DFT results

[OFR2] β-potassium borohydride: calculated widest band gap in the vicinity of the Fermi level = 6.199 eV, calculated energy gap between occupied and unoccupied states = 6.199 eV
[r2SCAN] TaRu2Pt [P4/mmm], neutral Ta-on-Pt antisite, 32-atom cell: density of states within about 0.4 eV of the Fermi energy = 0.711 states/eV per atom